DFT results

[HSE06 hybrid DFT] MgSn2Se2Te (No. 42): calculated band gap Eg = 0.50 eV
[r2SCAN meta-GGA] B19 MoRh, +2% equibiaxial strain in (100): calculated band gap Eg = 0.00 eV [experimental value: unstrained MoRh (phase not stated): band gap = 0 eV (a metal, no gap)]
[HSE06+D3] CuGaSe2 (No. 72): calculated band gap Eg = 2.07 eV [experimental value: CuGaSe2 (chalcopyrite, I-42d): band gap = 1.68 eV (300 K)]
[HSE12s] CaTiIrAl (No. 111): calculated band gap Eg = 0.42 eV
[DFT (PBEsol)] Hf5ZrSn2Ge (No. 38), uniaxially strained by +2.4% along [010], zero transverse strain: calculated band gap Eg = 0.00 eV
[r2SCAN+D3(BJ)] C2H12B2N2 (No. 14), P = 2 GPa: calculated band gap Eg = 6.71 eV
[r2SCAN0] Ba3CaAg4Se2Te2F4 (No. 107), +1.6% equibiaxial strain in (001): calculated band gap Eg = 2.86 eV
[DFT-LDA] Ti3Ga2 (No. 127): calculated band gap Eg = 0.00 eV
[PBEsol+DMFT] FeCo5Ge2 (I4/mmm): calculated band gap Eg = 0.00 eV
[HSE06 hybrid DFT] Au2SiSe3 (No. 36), fixed Ag2SiSe3 cell: calculated band gap Eg = 2.30 eV
[DFT (PBEsol)] Sn6CuTeSe (No. 174): calculated band gap Eg = 0.00 eV
[r2SCAN+D3(BJ)] CTe2 (P42/mnm): calculated band gap Eg = 0.89 eV
[r2SCAN+rVV10] Zr4NiPd3Sn4 (No. 42): calculated band gap Eg = 0.00 eV
[rVV10] C2H6Zn (P21/c): calculated band gap Eg = 4.00 eV
[DD-PBE0] C2Br3N (P21/c), at 1.5 GPa: calculated band gap Eg = 5.78 eV
[DFT (PBEsol)] InGa2AlSb4 (No. 40): calculated band gap Eg = 0.00 eV